Calculated properties

formula & system & theory & remark & result \\
\hline
IrAl film growth from [Ir(acac)3]–Al(CH$_3$)$_3$–H$_2$ thermal ALD cycles on IrAl(110) terminated by both aluminum and iridium & doses: 10 Pa for 2 s then 100 Pa for 10 s then 100 Pa for 10 s, with 5 s purges, acac: acetylacetonate & a mean-field microkinetic model on rev-vdW-DF2 (worse than guessing on published processes) & this model missed its lab check; the model has no sink for the precursor's carbon, so any that stays limits growth; no growth of IrAl; that may be false, as this functional puts deposition too far uphill & net per-cycle Al growth at 200 °C 0.0069 atoms/nm²; net per-cycle Ir growth at 200 °C 0.0068 atoms/nm² \\
RuAl-on-RuAl(110) ALD (thermal, Al/Ru-terminated starting surface, Ru$_3$(CO)$_{12}$ → Al(CH$_3$CH(CH$_2$)CH$_3$)3) & doses: 10 Pa for 2 s then 100 Pa for 10 s, with 5 s purges & a mean-field microkinetic model on r²SCAN+rVV10//rev-vdW-DF2 (worse than guessing on published processes) & this model missed its lab check; growth from the precursor alone may be false; the model has no sink for the precursor's carbon, so any that stays limits growth; the slab's lower magnetic state isn't used; self-limited growth, off the film's composition, with solid Al2O3 favoured; growth that counts as self-limited may still rise with the dose & net per-cycle Al growth at 200 °C 4.7 atoms/nm²; net per-cycle Ru growth at 200 °C 2.3 atoms/nm² \\
thermal ALD of ZrAl3 on Al-terminated D023-ZrAl3(110) from ZrI4, then Al(CH3)2Cl, then H2 & doses: 10 Pa for 2 s then 100 Pa for 10 s then 100 Pa for 10 s, with 5 s purges & a mean-field microkinetic model on rev-vdW-DF2 (worse than guessing on published processes) & this model missed its lab check; saturation is unsure, as dense layers rebuild the surface; no growth of ZrAl3, with solid ZrC favoured; that may be false, as this functional puts deposition too far uphill & net per-cycle Al growth at 200 °C -0.0093 atoms/nm²; net per-cycle Zr growth at 200 °C 0.00 atoms/nm² \\
thermal ALD of Ni2Al3 on Al-terminated Ni2Al3(10-11) from Ni(dmap)2, then Al(CH3)3 & doses: 10 Pa for 2 s then 100 Pa for 10 s, with 5 s purges, dmap: 1-dimethylamino-2-propoxide & a mean-field microkinetic model on r²SCAN+rVV10//rev-vdW-DF2 (worse than guessing on published processes) & this model missed its lab check; growth from the precursor alone may be false; the precursor already loosens a ligand as it lands; the model has no sink for the precursor's carbon, so any that stays limits growth; saturation is unsure, as dense layers rebuild the surface; growth, with solid C favoured; the co-reactant alone keeps depositing its own metal & net per-cycle Al growth at 300 °C 3.9 atoms/nm²; net per-cycle Ni growth at 300 °C 2.5 atoms/nm² \\
thermal ALD of CuAl2 on Al/Cu-terminated θ-CuAl2(101) from Cu(P(CH3)3)(acac), then AlI3, then H2 & doses: 10 Pa for 2 s then 100 Pa for 10 s then 100 Pa for 10 s, with 5 s purges, acac: acetylacetonate & a mean-field microkinetic model on RPBE//rev-vdW-DF2 (worse than guessing on published processes) & this model missed its lab check; growth from the precursor alone may be false; the precursor already loosens a ligand as it lands; the model has no sink for the precursor's carbon, so any that stays limits growth; saturation is unsure, as dense layers rebuild the surface; etching; that may be false, as this functional puts deposition too far uphill; the amount may depend on the film's assumed reach; etching may be this functional's error & net per-cycle Al growth at 400 °C -10 atoms/nm²; net per-cycle Cu growth at 400 °C -5.0 atoms/nm² \\
thermal ALD of NiAl on Al-terminated NiAl(100) from Ni(tmeda)Cl2, then AlI3, then H2 & doses: 10 Pa for 2 s then 100 Pa for 10 s then 100 Pa for 10 s, with 5 s purges, tmeda: tetramethylethylenediamine & a mean-field microkinetic model on RPBE//rev-vdW-DF2 (worse than guessing on published processes) & this model missed its lab check; growth from the precursor alone may be false; the precursor already loosens a ligand as it lands; the model has no sink for the precursor's carbon, so any that stays limits growth; the precursor may be bound too weakly, as this method favours another spin; self-limited growth, off the film's composition & net per-cycle Al growth at 200 °C 0.00 atoms/nm²; net per-cycle Ni growth at 200 °C 0.74 atoms/nm²; net per-cycle Al growth at 300 °C 0.00 atoms/nm²; net per-cycle Ni growth at 300 °C 1.3 atoms/nm²; net per-cycle Al growth at 400 °C 0.22 atoms/nm²; net per-cycle Ni growth at 400 °C 1.3 atoms/nm² \\